DFT results

| compound | space group | functional | result |
|---|---|---|---|
| Mn₄InGaC₂ | P6̄m2, hexagonal | r²SCAN | bulk resistivity times mean free path along the axis where the product is largest 70.8 ×10⁻¹⁶ Ω m² |
| Mg₃Ga₂ | P4/mbm, tetragonal | r²SCAN | bulk resistivity times mean free path along the axis where the product is largest 15.2 ×10⁻¹⁶ Ω m² |
| Hf₃Co₂Pd | P4/mmm, tetragonal | r²SCAN | bulk resistivity times mean free path along the axis where the product is largest 41.2 ×10⁻¹⁶ Ω m² |
| Zr2Ni17 | R-3m | r²SCAN | bulk resistivity times mean free path along the axis where the product is largest 13.3 ×10⁻¹⁶ Ω m²; degree of spin polarization of the current 34 % |
| YCo2GaC | Cmcm | r²SCAN | bulk resistivity times mean free path along the axis where the product is largest 26.4 ×10⁻¹⁶ Ω m² |
| CaAu3Bi | Cmcm | r²SCAN | bulk resistivity times mean free path along the axis where the product is largest 20.4 ×10⁻¹⁶ Ω m² |
| La2PdPt | R-3m | r²SCAN | bulk resistivity times mean free path along the axis where the product is largest 15.5 ×10⁻¹⁶ Ω m² |
| Ni₃In₂Se₂ | R3̄m, rhombohedral | r²SCAN | bulk resistivity times mean free path along the axis where the product is largest 28.5 ×10⁻¹⁶ Ω m² |